Relaxed structures from a DFT study of these cases:
- N on O's site with added F near the interface of amorphous SiO2 on amorphous InGaZnO4 (model 2)
- N on O's site near the interface of amorphous SiO2 on amorphous InGaZnO4 (model 2)

They can include metastable forms and reference structures, such as a clean host or a free molecule. Learned potentials proposed many of the starting structures, and made any amorphous part.

A periodic cell (Ga20In20NO149Si35Zn20, charge +5), relaxed in r2SCAN:
245
Lattice="11 0 0 0 11 0 0 0 26.7144" pbc="T T T"
O 4.713 3.057 0
In 8.219 5.654 0.009
Zn 8.958 1.19 0.145
O 1.286 6.887 0.122
In 10.882 9.155 0.084
O 6.968 1.392 0.155
Zn 10.776 3.441 0.56
O 7.191 3.884 0.606
O 6.57 6.867 0.694
O 6.667 9.437 0.902
Zn 5.819 0.156 0.965
Zn 2.847 7.76 0.982
Ga 2.505 10.59 1.033
O 9.606 10.605 1.015
O 9.88 7.924 1.486
Zn 10.981 6.321 1.628
Zn 2.501 2.5 1.806
O 3.777 6.356 1.767
O 1.55 9.117 1.752
O 4.169 10.987 1.83
O 9.619 2.461 1.871
O 1.046 4.136 1.996
O 9.093 5.4 2.042
O 1.522 0.871 2.111
In 8.392 9.241 2.201
Zn 10.326 0.677 2.524
In 5.598 6.71 2.58
In 7.904 3.453 2.651
O 3.61 3.363 3.062
O 6.58 1.957 3.208
In 2.743 5.245 3.185
O 1.058 6.728 3.4
O 7.282 7.782 3.356
Ga 8.382 6.267 3.519
Ga 1.549 8.538 3.513
Ga 4.381 10.243 3.529
In 0.016 3.334 3.632
O 6.764 5.144 3.619
O 8.77 10.748 3.601
O 3.398 8.701 3.873
Zn 1.664 0.507 4.101
O 6.119 10.156 4.077
Zn 4.859 2.409 4.158
O 3.524 0.619 4.428
Ga 7.192 0.68 4.407
O 0.032 1.427 4.384
O 9.211 3.84 4.428
O 4.395 6.283 4.468
O 0.727 9.706 4.672
O 1.576 4.476 4.962
O 9.306 6.745 5.02
Ga 5.813 5.25 5.33
Zn 9.84 10.837 5.291
In 0.326 6.225 5.439
Zn 6.663 8.68 5.366
Ga 3.723 7.665 5.628
O 8.358 1.054 5.829
O 5.78 1.503 5.78
O 4.644 3.888 5.878
O 6.654 6.771 6.127
O 1.816 7.616 6.053
Ga 2.822 3.782 6.189
O 4.762 9.073 6.318
In 4.163 0.374 6.407
In 9.017 2.949 6.384
O 8.163 9.422 6.412
O 7.342 4.339 6.462
Ga 8.4 5.937 6.532
Ga 1.055 9.34 6.582
O 2.608 2.017 6.779
O 10.151 5.26 6.921
O 10.915 10.828 6.958
O 4.089 6.577 7.213
Zn 6.045 2.893 7.26
O 2.501 10.318 7.256
Zn 7.44 0.133 7.424
Ga 0.933 1.277 7.432
O 10.746 2.721 7.545
O 10.809 8.247 7.835
Ga 8.965 8.588 7.809
O 2.316 4.48 7.865
Zn 5.856 6.684 8.008
O 7.728 2.087 8.174
Zn 0.297 4.473 8.227
O 5.552 10.974 8.173
O 8.272 6.845 8.252
In 4.019 9.374 8.424
Ga 2.834 6.202 8.475
Zn 3.017 2.69 8.895
O 5.003 2.78 9.028
O 2.502 7.985 9.104
O 8.275 9.727 9.107
O 1.538 1.457 9.193
O 6.266 5.206 9.319
Ga 0.686 7.826 9.434
O 5.385 8.102 9.477
O 1.014 5.878 9.619
Ga 8.301 2.474 9.834
Ga 7.969 5.726 9.754
In 5.323 0.924 10.041
O 3.746 5.881 10.143
O 3.606 10.685 10.118
Zn 9.71 10.466 10.185
O 9.719 1.386 10.32
O 8.909 4.204 10.263
Ga 4.929 4.333 10.346
Ga 0.45 1.928 10.534
In 7.029 8.837 10.634
O 0.253 9.268 10.565
O 3.252 3.466 10.735
Ga 4.271 7.481 10.897
Ga 2.038 4.832 10.998
O 7.95 6.936 11.12
O 7.04 2.048 11.178
In 2.037 10.221 11.325
O 0.644 3.543 11.439
O 5.922 10.519 11.546
O 10.607 6.968 11.754
O 8.562 9.832 11.784
O 0.974 0.886 11.981
Zn 9.832 4.178 11.994
O 3.111 8.453 11.988
O 5.492 4.735 12.21
O 5.632 7.86 12.201
O 2.46 5.656 12.574
N 10.592 5.98 12.563
In 7.445 0.445 12.706
Zn 6.715 3.351 12.744
In 9.898 8.74 12.807
In 7.002 6.346 12.909
In 4.679 9.559 13.136
Zn 1.919 7.361 13.286
O 0.839 9.04 13.424
In 1.078 2.289 13.46
O 8.225 4.573 13.486
O 2.863 10.645 13.581
O 9.2 0.652 13.742
O 10.999 6.183 13.689
O 10.357 3.32 13.832
O 6.285 1.912 13.855
O 8.565 7.505 13.929
In 3.862 5.131 14
O 2.727 3.148 14.368
Si 1.609 10.088 14.445
O 6.003 10.512 14.375
O 5.644 6.262 14.526
O 0.517 0.266 14.832
Si 9.196 3.989 14.757
O 2.654 6.733 15.015
Si 9.85 0.078 15.071
Si 5.825 0.967 15.103
O 9.47 9.472 15.159
O 8.245 2.965 15.524
Si 8.568 8.113 15.459
O 4.339 1.388 15.593
O 4.487 8.375 15.661
O 2.026 9.25 15.744
Si 3.401 2.675 15.804
Si 5.69 7.281 15.822
O 9.844 4.955 15.875
O 7.009 8.194 15.862
O 4.301 4.074 16.032
Si 2.944 7.947 16.073
O 9.43 0.797 16.428
O 6.801 1.032 16.384
O 9.272 7.3 16.623
Si 8.189 1.812 16.664
O 2.31 2.388 16.921
O 5.458 6.279 17.06
Si 9.578 5.829 17.241
Si 4.965 4.775 17.419
O 2.82 7.596 17.607
O 6.166 3.835 17.882
O 8.332 2.468 18.11
O 8.364 5.153 18.059
O 0.534 0.904 18.202
O 10.791 6.056 18.258
Si 1.805 1.913 18.408
O 3.803 4.806 18.507
Si 7.619 3.829 18.632
O 2.991 1.112 19.184
O 1.339 3.228 19.211
Si 2.78 7.946 19.205
O 9.961 9.798 19.234
O 3.217 9.473 19.442
Si 10.874 0.137 19.486
O 1.31 7.585 19.735
Si 0.061 6.569 19.794
Si 3.936 5.382 20.044
O 3.801 6.981 19.976
O 7.538 3.759 20.228
Si 2.744 10.834 20.187
O 9.953 1.177 20.33
O 1.153 10.737 20.409
O 9.877 7.458 20.457
O 5.404 5.115 20.569
Si 9.436 9.012 20.602
Si 1.368 3.973 20.653
O 0.316 5.211 20.651
O 2.829 4.621 20.918
O 7.844 9.027 20.953
Si 6.561 4.368 21.378
O 3.444 0.045 21.618
Si 9.461 0.609 21.774
O 1.119 2.848 21.788
O 9.984 10.024 21.807
O 7.845 0.513 21.889
O 5.697 9.874 22.148
O 7.332 5.471 22.234
Si 7.295 9.989 22.163
O 5.885 3.206 22.278
Si 4.461 10.664 22.806
O 10.079 1.565 22.917
Si 0.512 2.276 23.158
O 8.848 7.345 23.423
O 5.039 0.997 23.526
O 9.547 4.902 23.471
Si 8.22 5.849 23.513
Si 5.353 2.571 23.645
O 7.828 9.675 23.679
O 3.757 9.734 23.948
O 1.387 1.202 24.033
O 3.945 3.233 24.198
O 0.504 3.483 24.239
O 0.858 6.012 24.402
Si 8.833 8.631 24.397
Si 10.729 4.855 24.531
O 6.471 2.86 24.803
O 7.417 5.631 24.876
O 10.261 9.167 24.874
O 3.114 7.309 24.953
Si 3.945 8.699 25.161
O 5.526 8.368 25.359
Si 2.014 6.251 25.495
Si 1.129 1.248 25.632
Si 3.439 3.401 25.713
O 8.116 8.164 25.833
O 2.751 4.846 25.93
O 10.171 4.878 26.103
O 10.698 1.823 26.15
O 2.332 2.275 26.298
O 1.372 10.781 26.278
Si 6.329 2.85 26.409
Si 6.641 8.231 26.498
O 3.497 9.258 26.629

A periodic cell (Ga20In20NO149Si35Zn20, charge +4, net moment 1 μB), relaxed in r2SCAN:
245
Lattice="11 0 0 0 11 0 0 0 26.7144" pbc="T T T"
In 10.993 9.064 0.036
In 8.32 5.752 0.093
O 1.361 6.934 0.075
Zn 9.011 1.117 0.205
O 7.029 1.412 0.171
Zn 10.708 3.434 0.576
O 7.26 3.909 0.608
O 6.6 6.875 0.735
Zn 5.884 0.129 0.899
O 6.758 9.431 0.921
O 9.737 10.521 0.993
Zn 2.897 7.679 1.089
Ga 2.562 10.53 1.053
O 9.877 7.775 1.296
Zn 2.4 2.588 1.703
Zn 0.084 6.277 1.662
O 3.908 6.313 1.839
O 1.603 9.08 1.797
O 4.247 10.977 1.783
O 9.61 2.391 1.879
O 1.008 4.158 1.953
O 1.62 0.855 2.092
O 9.144 5.353 2.108
In 8.521 9.144 2.189
Zn 10.54 0.664 2.437
In 7.946 3.441 2.65
In 5.743 6.647 2.663
O 3.443 3.344 3.093
O 6.606 1.986 3.338
In 2.805 5.306 3.307
O 1.17 6.695 3.3
O 7.501 7.665 3.434
Ga 4.554 10.213 3.45
O 8.921 10.712 3.521
Ga 1.653 8.473 3.596
In 0.088 3.457 3.686
O 6.833 5.08 3.707
Ga 8.573 6.072 3.74
O 3.546 8.707 3.851
O 6.309 10.127 3.925
Zn 4.839 2.407 4.001
Zn 1.92 0.637 4.094
Ga 7.369 0.627 4.348
O 0.248 1.531 4.318
O 3.821 0.624 4.42
O 9.27 4.009 4.425
O 4.486 6.227 4.531
O 0.906 9.846 4.589
O 1.615 4.516 5.149
Zn 10.088 10.97 5.101
O 9.457 6.696 5.258
Zn 6.84 8.638 5.256
Ga 5.856 5.144 5.424
O 8.64 1.248 5.57
Ga 3.821 7.701 5.61
O 4.732 3.606 5.714
O 1.864 7.688 5.762
In 0.399 6.155 6.036
Ga 2.901 3.537 6.142
O 6.157 1.008 6.243
O 6.699 6.76 6.179
O 5.033 8.986 6.251
O 8.274 9.492 6.316
In 4.328 0.087 6.411
In 9.177 3.053 6.429
O 2.592 1.747 6.528
O 7.282 4.295 6.521
Ga 1.094 9.334 6.465
Ga 8.349 5.934 6.685
O 10.939 10.793 6.868
O 4.074 6.541 7.147
Zn 7.813 0.236 7.185
O 9.923 4.979 7.167
O 2.614 10.093 7.208
Ga 0.989 1.186 7.349
Zn 6.281 2.707 7.31
O 10.97 2.676 7.524
O 10.905 8.315 7.708
Ga 9.075 8.71 7.74
Zn 5.72 7.269 7.882
O 2.865 3.999 7.963
O 8.091 1.981 8.089
O 1.145 6.074 8.208
Ga 2.964 5.823 8.324
O 8.475 6.996 8.277
Zn 0.254 4.295 8.526
O 4.501 0.766 8.616
Zn 3.154 2.244 8.748
O 8.247 9.804 9.015
O 1.605 1.032 9.146
In 3.52 9.935 9.064
Ga 0.747 7.703 9.306
O 6.114 3.034 9.374
O 6.255 5.839 9.362
O 5.135 8.46 9.416
O 2.53 8.136 9.519
Ga 8.041 5.928 9.746
Ga 8.14 2.546 9.832
O 3.639 5.708 10.132
O 8.825 4.287 10.199
Ga 5.297 4.503 10.245
Zn 9.601 10.531 10.216
O 9.692 1.458 10.316
Ga 0.491 1.809 10.373
In 5.218 1.393 10.519
O 0.832 3.653 10.465
In 6.927 8.938 10.512
O 3.809 3.096 10.62
O 10.979 9.032 10.57
O 0.86 6.295 10.767
Ga 3.97 7.549 10.771
Ga 2.472 4.373 11.051
O 3.457 10.649 11.063
O 8.171 7.13 11.167
O 6.022 10.687 11.37
O 7.254 2.091 11.53
N 10.942 5.968 11.652
In 1.6 9.947 11.704
Zn 9.971 4.259 11.786
O 8.538 9.801 11.777
O 0.926 0.998 11.968
O 5.551 8.013 12.011
O 5.74 4.802 12.075
O 2.939 8.187 12.237
In 9.765 8.288 12.434
In 7.557 0.36 12.712
O 2.697 5.046 12.704
In 6.885 6.508 12.822
O 0.078 6.643 12.812
In 4.459 9.795 12.832
Zn 6.977 3.452 12.865
Zn 2.038 6.812 13.347
O 8.345 4.793 13.381
O 0.428 9.246 13.394
O 10.49 3.548 13.61
O 9.214 0.831 13.82
In 0.809 1.943 13.756
O 2.622 10.539 13.786
In 4.246 4.514 13.924
O 8.407 7.573 13.91
O 5.771 0.119 13.978
O 5.577 2.774 14.074
O 5.517 6.195 14.428
O 2.497 2.856 14.474
Si 9.328 4.213 14.597
Si 1.343 9.934 14.56
Si 5.559 1.393 14.998
O 0.366 0.21 15.06
Si 9.676 0.09 15.167
O 2.356 6.503 15.181
O 9.067 9.614 15.279
O 8.407 3.128 15.351
Si 8.313 8.187 15.422
O 4.183 8.284 15.561
Si 5.422 7.245 15.701
O 6.724 8.202 15.735
O 4.18 1.361 15.83
O 9.927 5.155 15.763
O 1.635 9.009 15.815
Si 3.144 2.595 15.936
O 6.761 1.335 16.063
O 4.017 4.017 16.136
Si 2.682 7.782 16.089
O 9.319 0.922 16.476
Si 8.147 2.021 16.518
O 9.043 7.394 16.591
O 2.054 2.342 17.044
O 5.223 6.267 16.968
Si 9.485 5.945 17.152
Si 4.741 4.797 17.433
O 2.729 7.581 17.671
O 6.002 3.92 17.868
O 8.241 5.222 17.881
O 8.186 2.611 17.997
O 10.636 6.158 18.244
O 0.373 0.868 18.327
Si 1.624 1.89 18.538
Si 7.479 3.956 18.546
O 3.673 4.834 18.613
Si 2.658 7.953 19.247
O 2.832 1.121 19.309
O 1.178 3.232 19.294
O 9.827 9.783 19.329
O 3.085 9.482 19.507
Si 10.738 0.108 19.61
Si 10.925 6.6 19.798
O 1.174 7.614 19.77
O 7.447 3.922 20.146
Si 3.811 5.409 20.146
O 3.66 7.005 20.073
Si 2.614 10.82 20.286
O 9.827 1.16 20.45
O 9.738 7.444 20.509
O 1.024 10.715 20.533
O 0.178 5.236 20.644
Si 1.227 4.002 20.714
O 5.267 5.153 20.717
Si 9.306 8.991 20.685
O 2.688 4.641 20.999
O 7.719 9.019 21.031
Si 6.511 4.407 21.389
O 3.343 0.027 21.705
O 0.965 2.876 21.844
Si 9.36 0.585 21.896
O 9.864 9.992 21.899
O 7.744 0.506 22.006
O 5.604 9.854 22.225
O 5.928 3.166 22.256
O 7.314 5.447 22.294
Si 7.197 9.976 22.255
Si 4.387 10.676 22.877
O 10.011 1.521 23.038
Si 0.442 2.262 23.227
O 8.818 7.348 23.419
O 5.009 1.013 23.55
O 9.583 4.928 23.481
Si 5.392 2.574 23.643
Si 8.229 5.837 23.555
O 7.763 9.654 23.754
O 1.382 1.199 24.045
O 3.722 9.775 24.058
O 4.006 3.281 24.195
O 0.469 3.457 24.317
O 0.915 5.985 24.39
Si 8.826 8.621 24.411
Si 10.752 4.867 24.559
O 6.524 2.843 24.792
O 7.49 5.606 24.95
O 3.185 7.283 24.893
O 10.262 9.159 24.853
Si 3.971 8.675 25.203
O 5.561 8.382 25.381
Si 2.078 6.255 25.474
Si 1.189 1.229 25.656
Si 3.507 3.42 25.715
O 8.134 8.129 25.843
O 2.803 4.854 25.946
O 10.213 4.915 26.13
O 10.769 1.782 26.22
O 2.399 2.279 26.282
O 1.467 10.753 26.265
Si 6.405 2.878 26.405
Si 6.671 8.224 26.526
O 4.785 3.082 26.708
O 3.527 9.163 26.688

A periodic cell (Ga20In20NO149Si35Zn20, charge +5), relaxed in r2SCAN:
245
Lattice="11 0 0 0 11 0 0 0 26.7144" pbc="T T T"
In 8.219 5.719 0.037
Zn 8.975 1.134 0.096
O 7.021 1.428 0.131
O 1.309 6.899 0.112
In 10.922 9.136 0.076
Zn 10.741 3.439 0.544
O 7.176 3.928 0.599
O 6.576 6.952 0.718
Zn 2.86 7.751 1
O 6.695 9.533 0.953
Ga 2.539 10.591 1.037
O 9.638 10.579 1.015
Zn 5.969 0.344 1.282
O 9.886 7.874 1.435
Zn -0.001 6.28 1.611
Zn 2.481 2.514 1.773
O 3.779 6.336 1.777
O 1.555 9.12 1.761
O 9.62 2.451 1.874
O 4.197 10.963 1.86
O 1.029 4.146 1.99
O 1.536 0.872 2.106
O 9.086 5.372 2.05
In 8.424 9.19 2.197
Zn 10.326 0.66 2.51
In 7.869 3.405 2.611
In 5.601 6.693 2.585
O 3.613 3.347 3.039
O 6.551 1.796 3.058
In 2.74 5.229 3.196
O 1.049 6.711 3.405
O 7.297 7.738 3.375
Ga 8.375 6.202 3.541
Ga 1.533 8.521 3.513
Ga 4.361 10.196 3.543
In 10.979 3.323 3.606
O 6.743 5.089 3.616
O 8.763 10.709 3.597
O 3.379 8.663 3.889
Zn 1.653 0.499 4.087
Zn 4.823 2.341 4.108
O 6.1 10.108 4.096
O 3.508 0.586 4.436
Ga 7.179 0.628 4.4
O 0.017 1.415 4.367
O 9.164 3.801 4.409
O 4.392 6.26 4.475
O 0.715 9.69 4.673
O 1.571 4.453 4.96
O 9.301 6.709 5.032
Ga 5.801 5.22 5.334
Zn 9.842 10.825 5.278
In 0.324 6.202 5.446
Zn 6.669 8.638 5.364
Ga 3.712 7.642 5.635
O 5.776 1.51 5.701
O 8.344 1.031 5.815
O 4.635 3.872 5.902
O 6.646 6.739 6.133
O 1.805 7.596 6.068
Ga 2.814 3.766 6.195
O 4.748 9.052 6.328
In 4.169 0.369 6.403
In 9.016 2.922 6.379
O 8.156 9.396 6.414
O 7.34 4.312 6.466
Ga 8.394 5.909 6.543
Ga 1.047 9.325 6.581
O 2.612 2 6.785
O 10.144 5.22 6.919
O 10.903 10.81 6.956
Zn 6.038 2.874 7.243
O 4.076 6.556 7.219
O 2.487 10.316 7.253
Zn 7.459 0.102 7.433
Ga 0.941 1.244 7.436
O 10.746 2.688 7.542
O 10.806 8.23 7.84
Ga 8.964 8.568 7.811
O 2.304 4.462 7.871
Zn 5.842 6.668 8.01
O 5.547 10.984 8.143
O 7.721 2.062 8.168
Zn 0.292 4.444 8.229
O 8.276 6.827 8.253
In 4.01 9.365 8.414
Ga 2.82 6.189 8.481
Zn 3.014 2.678 8.898
O 5 2.771 9.021
O 2.502 7.978 9.112
O 8.27 9.719 9.101
O 1.537 1.44 9.2
O 6.263 5.196 9.32
Ga 0.685 7.82 9.44
O 5.382 8.098 9.471
O 1.014 5.87 9.619
Ga 8.297 2.464 9.826
Ga 7.965 5.715 9.755
In 5.325 0.917 10.028
O 3.743 5.873 10.146
O 3.611 10.678 10.105
Zn 9.708 10.458 10.18
O 9.714 1.377 10.317
O 8.91 4.193 10.256
Ga 4.926 4.325 10.347
Ga 0.445 1.92 10.534
In 7.025 8.829 10.635
O 0.257 9.271 10.559
O 3.252 3.458 10.736
Ga 4.263 7.482 10.89
Ga 2.038 4.824 10.999
O 7.942 6.928 11.118
O 7.037 2.046 11.172
In 2.04 10.224 11.316
O 0.642 3.537 11.435
O 5.921 10.518 11.539
O 10.587 6.977 11.736
O 8.56 9.829 11.78
O 0.973 0.883 11.982
Zn 9.832 4.175 11.99
O 3.107 8.453 11.985
O 5.489 4.732 12.211
O 5.626 7.859 12.197
N 10.586 5.988 12.542
O 2.454 5.653 12.576
In 7.442 0.445 12.7
Zn 6.717 3.352 12.739
In 9.894 8.744 12.813
In 6.996 6.345 12.908
In 4.677 9.557 13.136
Zn 1.918 7.362 13.283
O 0.837 9.04 13.421
In 1.08 2.289 13.459
O 8.23 4.576 13.48
O 2.862 10.646 13.577
O 9.197 0.658 13.736
O 10.984 6.196 13.671
O 10.36 3.325 13.831
O 6.288 1.915 13.852
O 8.557 7.51 13.928
In 3.86 5.132 14.001
O 2.727 3.152 14.371
Si 1.607 10.09 14.44
O 6.002 10.516 14.371
O 5.641 6.264 14.525
O 0.514 0.269 14.826
Si 9.2 3.997 14.755
O 2.648 6.736 15.014
Si 9.847 0.085 15.067
Si 5.826 0.972 15.1
O 9.463 9.479 15.154
O 8.247 2.977 15.525
Si 8.562 8.12 15.457
O 4.34 1.394 15.592
O 4.483 8.379 15.648
O 2.023 9.254 15.74
Si 3.402 2.681 15.807
Si 5.686 7.286 15.819
O 9.848 4.967 15.869
O 7.004 8.2 15.863
O 4.3 4.081 16.035
Si 2.941 7.952 16.068
O 9.431 0.807 16.423
O 6.804 1.039 16.38
O 9.272 7.31 16.619
Si 8.189 1.822 16.663
O 2.313 2.398 16.926
O 5.454 6.288 17.059
Si 9.579 5.839 17.236
Si 4.964 4.784 17.422
O 2.825 7.604 17.604
O 6.164 3.844 17.886
O 8.363 5.162 18.047
O 8.328 2.477 18.111
O 0.536 0.919 18.205
O 10.787 6.067 18.259
Si 1.807 1.926 18.415
O 3.804 4.818 18.513
Si 7.62 3.841 18.632
O 2.994 1.125 19.189
O 1.343 3.24 19.219
Si 2.78 7.961 19.201
O 9.958 9.816 19.237
O 3.22 9.487 19.435
Si 10.876 0.151 19.49
O 1.306 7.607 19.724
Si 0.06 6.587 19.792
Si 3.94 5.398 20.049
O 3.794 6.995 19.979
O 7.548 3.789 20.229
Si 2.747 10.844 20.189
O 9.962 1.197 20.333
O 1.156 10.746 20.409
O 9.878 7.475 20.459
O 5.413 5.145 20.568
Si 9.435 9.029 20.607
Si 1.373 3.991 20.659
O 0.326 5.233 20.652
O 2.838 4.632 20.925
O 7.846 9.042 20.962
Si 6.565 4.391 21.38
O 3.447 0.049 21.619
Si 9.462 0.628 21.774
O 1.115 2.874 21.8
O 9.986 10.044 21.807
O 7.845 0.535 21.875
O 5.7 9.882 22.159
Si 7.296 10.013 22.167
O 5.878 3.219 22.258
O 7.328 5.481 22.26
Si 4.462 10.675 22.813
O 10.077 1.581 22.922
Si 0.508 2.297 23.168
O 8.823 7.381 23.442
O 5.045 1.013 23.516
O 9.554 4.947 23.485
Si 8.217 5.878 23.534
Si 5.357 2.586 23.63
O 7.841 9.725 23.683
O 1.392 1.222 24.034
O 3.751 9.756 23.958
O 3.951 3.245 24.189
O 0.488 3.498 24.256
O 0.883 6.022 24.402
Si 8.828 8.671 24.411
Si 10.736 4.883 24.543
O 6.486 2.887 24.776
O 7.425 5.659 24.904
O 3.152 7.315 24.946
O 10.269 9.188 24.875
Si 3.952 8.723 25.173
O 5.538 8.445 25.39
Si 2.046 6.263 25.489
Si 1.145 1.253 25.634
Si 3.458 3.409 25.708
O 2.777 4.856 25.93
O 8.109 8.238 25.855
O 10.706 1.815 26.15
O 10.178 4.912 26.117
O 2.339 2.293 26.299
O 1.397 10.791 26.281
Si 6.355 2.871 26.382
Si 6.643 8.336 26.541
O 3.47 9.245 26.641
O 4.736 3.053 26.697

A periodic cell (Ga20In20NO149Si35Zn20, charge +3), relaxed in r2SCAN:
245
Lattice="11 0 0 0 11 0 0 0 26.7144" pbc="T T T"
O 7.028 1.436 0.141
In 8.252 5.768 0.107
O 1.319 6.893 0.119
In 10.925 9.116 0.084
Zn 8.989 1.13 0.173
Zn 10.728 3.425 0.573
O 7.182 3.943 0.61
O 6.561 6.971 0.726
O 6.705 9.554 0.98
O 9.657 10.543 1.049
Zn 2.851 7.729 1.058
Ga 2.529 10.567 1.069
O 9.815 7.796 1.33
Zn 6.007 0.383 1.373
Zn 0.003 6.274 1.652
Zn 2.462 2.493 1.812
O 3.784 6.295 1.78
O 1.532 9.092 1.791
O 4.214 10.906 1.842
O 9.586 2.402 1.859
O 1.018 4.105 1.997
O 1.549 0.845 2.126
O 9.102 5.338 2.088
In 8.422 9.143 2.228
Zn 10.333 0.622 2.557
In 7.852 3.364 2.622
In 5.602 6.663 2.614
O 3.617 3.322 3.048
O 6.546 1.727 3.054
In 2.745 5.211 3.225
O 1.032 6.691 3.401
O 7.316 7.674 3.372
Ga 4.386 10.14 3.527
In 10.975 3.318 3.645
O 6.729 5.042 3.629
Ga 8.368 6.127 3.598
Ga 1.549 8.496 3.571
O 8.767 10.66 3.621
O 3.409 8.605 3.86
O 6.121 10.041 4.096
Zn 1.675 0.502 4.157
Zn 4.811 2.302 4.153
O 0.007 1.391 4.34
O 3.548 0.523 4.411
Ga 7.166 0.578 4.442
O 9.132 3.777 4.395
O 4.396 6.222 4.479
O 0.735 9.691 4.695
O 1.543 4.423 4.937
O 9.289 6.692 5.066
Zn 9.832 10.792 5.316
Ga 5.789 5.185 5.378
In 0.305 6.179 5.497
Zn 6.631 8.62 5.464
O 5.778 1.437 5.72
Ga 3.722 7.599 5.667
O 8.348 1.018 5.819
O 4.632 3.781 5.834
O 1.806 7.579 5.99
Ga 2.803 3.632 6.134
O 6.624 6.714 6.176
O 4.739 9.024 6.346
In 4.152 0.29 6.414
In 8.984 2.918 6.397
O 8.15 9.391 6.447
O 2.511 1.85 6.543
O 7.302 4.291 6.471
Ga 8.367 5.902 6.599
Ga 1.031 9.28 6.631
O 10.103 5.132 6.905
O 10.896 10.776 6.968
O 4.064 6.492 7.195
Zn 6.006 2.836 7.291
O 2.487 10.251 7.289
Ga 0.941 1.212 7.434
Zn 7.457 0.082 7.484
O 10.735 2.643 7.484
O 2.397 4.314 7.786
O 10.809 8.149 7.776
Ga 8.983 8.57 7.848
Zn 5.771 6.619 8.124
O 7.697 2.049 8.172
Zn 0.331 4.351 8.192
O 5.531 10.972 8.159
O 8.298 6.829 8.284
Ga 2.807 6.096 8.477
In 3.977 9.346 8.519
Zn 2.973 2.794 9.05
O 4.956 2.778 9.084
O 2.478 7.913 9.101
O 8.263 9.708 9.135
O 1.537 1.536 9.171
O 6.333 5.142 9.348
O 1.134 5.7 9.404
Ga 0.659 7.824 9.468
O 5.386 8.103 9.534
Ga 8.313 2.467 9.827
Ga 8.012 5.716 9.791
O 3.911 5.905 9.995
In 5.337 0.912 10.053
O 3.609 10.731 10.137
O 8.947 4.178 10.209
O 0.392 9.55 10.215
O 9.707 1.361 10.296
Zn 9.706 10.435 10.259
Ga 4.903 4.355 10.405
Ga 0.432 1.881 10.555
In 7.033 8.801 10.687
O 3.165 3.607 10.821
O 10.7 7.163 10.98
Ga 4.231 7.394 10.995
Ga 1.808 4.928 11.121
O 7.058 2.002 11.157
O 7.982 6.901 11.2
In 2.016 10.208 11.324
O 0.599 3.444 11.533
O 5.948 10.496 11.565
N 0.053 5.98 11.769
O 8.632 9.708 11.859
O 1.001 0.875 11.995
Zn 9.878 4.411 11.966
O 3.123 8.506 11.996
O 5.566 4.699 12.241
O 5.623 7.835 12.255
O 2.845 5.854 12.408
In 9.884 8.258 12.649
In 7.49 0.378 12.7
Zn 6.832 3.321 12.696
In 6.979 6.317 12.959
O 0.086 6.494 13.092
In 4.652 9.569 13.157
Zn 1.861 7.32 13.272
O 0.751 9.127 13.264
In 1.067 2.294 13.447
O 8.337 4.596 13.407
O 2.848 10.645 13.64
O 9.167 0.822 13.747
O 6.308 1.922 13.82
O 10.508 3.452 13.989
In 3.89 5.122 13.991
O 8.464 7.496 14.034
O 2.743 3.17 14.368
Si 1.519 10.064 14.364
O 5.997 10.528 14.392
O 5.646 6.243 14.592
O 0.479 0.27 14.817
Si 9.268 4.107 14.752
Si 9.812 0.143 15.033
O 2.591 6.647 15.031
Si 5.854 1.005 15.078
O 9.315 9.592 15.202
O 8.263 3.138 15.546
Si 8.475 8.224 15.5
O 4.374 1.425 15.6
O 4.388 8.366 15.614
O 1.871 9.153 15.652
Si 3.415 2.696 15.795
O 9.809 5.182 15.834
Si 5.624 7.315 15.839
O 6.91 8.265 15.922
Si 2.845 7.91 16.023
O 4.3 4.095 16.059
O 6.847 1.124 16.348
O 9.475 0.937 16.389
Si 8.223 1.929 16.626
O 9.182 7.468 16.719
O 2.338 2.405 16.934
O 5.376 6.342 17.105
Si 9.54 5.976 17.233
Si 4.944 4.814 17.43
O 2.752 7.637 17.587
O 6.171 3.914 17.902
O 8.338 2.549 18.103
O 8.371 5.239 18.073
O 0.553 0.931 18.215
O 10.777 6.158 18.243
Si 1.825 1.94 18.411
O 3.799 4.797 18.545
Si 7.63 3.908 18.628
O 3.001 1.139 19.21
O 1.353 3.248 19.227
Si 2.764 7.974 19.179
O 9.965 9.836 19.245
O 3.206 9.499 19.435
Si 10.882 0.173 19.491
Si 0.051 6.614 19.788
O 1.315 7.614 19.77
O 3.804 7.015 19.937
Si 3.926 5.418 20.059
O 7.538 3.844 20.232
Si 2.745 10.854 20.197
O 9.961 1.217 20.333
O 1.153 10.767 20.426
O 9.877 7.5 20.478
O 0.287 5.236 20.624
O 5.38 5.169 20.634
Si 9.435 9.053 20.609
Si 1.354 4.011 20.658
O 2.801 4.686 20.939
O 7.843 9.068 20.959
Si 6.553 4.4 21.4
O 3.447 0.043 21.63
Si 9.457 0.65 21.772
O 1.104 2.898 21.808
O 9.979 10.067 21.812
O 7.838 0.557 21.868
O 5.701 9.887 22.171
Si 7.297 10.033 22.169
O 5.883 3.199 22.258
O 7.307 5.465 22.319
Si 4.458 10.672 22.829
O 10.07 1.601 22.921
Si 0.505 2.307 23.177
O 8.788 7.396 23.447
O 5.045 1.009 23.531
O 9.563 4.97 23.501
Si 5.365 2.583 23.641
Si 8.214 5.883 23.576
O 7.853 9.755 23.678
O 1.383 1.223 24.037
O 3.743 9.75 23.969
O 3.959 3.243 24.195
O 0.484 3.502 24.267
O 0.888 6.019 24.416
Si 8.816 8.685 24.42
Si 10.737 4.886 24.57
O 6.496 2.891 24.779
O 3.162 7.297 24.929
O 10.268 9.175 24.877
O 7.462 5.665 24.964
Si 3.936 8.714 25.19
O 5.524 8.473 25.413
Si 2.055 6.258 25.501
Si 1.149 1.246 25.646
Si 3.466 3.401 25.72
O 8.081 8.278 25.85
O 2.783 4.848 25.932
O 10.184 4.905 26.137
O 10.712 1.808 26.158
O 2.35 2.281 26.294
O 1.4 10.784 26.288
Si 6.374 2.88 26.392
Si 6.632 8.364 26.567
O 3.421 9.206 26.648
O 4.751 3.058 26.697
